According to r²SCAN, S on As's site next to interstitial H in CuAu-I ordered InGaAs2 (P-4m2) (In and Ga in alternate (001) planes (the real alloy is mostly random), charge 0) has a Bader charge of one Ga atom 4.3 Å from the defect center of 0.70 e, a Bader charge of one As atom 4.7 Å from the defect center of -0.69 e, a mean Bader charge per atom for 2 As atoms lying 4.9 Å from the defect center of -0.68 e and a Bader charge of one As atom 5.0 Å from the defect center of -0.68 e.